DFT results

Formula	Case	Method	Remark	Ti–V pair migration energy along [-111] (Mo sites) [eV]	Ti–V pair migration energy along [1-12] (Mo sites) [eV]	Activation energy for migration of the Ti interstitial or interstitialcy along [-111] [eV]	Activation energy for migration of the Ti interstitial or interstitialcy along [1-12] [eV]
Ti diffusion along the coincident-site Mo(110)/Si3N4(0001) heterointerface (β-Si3N4)	commensurate 15:2 interface supercell, rotated 19.5°, Si3N4 strained 3.6%/1.5%	DFT-r2SCAN	this method missed its lab check; an idealized interface	3.30	3.30	3.96	3.70